First-principles data

r²SCAN run on amorphous InGaZnO4 of low density (5.24 g/cm³), Ga atom (bonded to 5 O; to 4 O without the defect; 2.56 Å from the defect) at an O vacancy (charge 0; the missing O was bonded to 2 Ga and 1 Zn; nearest metals Zn at 1.5 Å, Ga at 1.5 Å, Ga at 2.6 Å, In at 3.3 Å and In at 3.8 Å) (remark: such values missed their lab check; a learned potential made the glass; includes a lasting rearrangement of the glass) finished: ⁷¹Ga C_Q = 18.6 MHz, quadrupole asymmetry parameter η = 0.25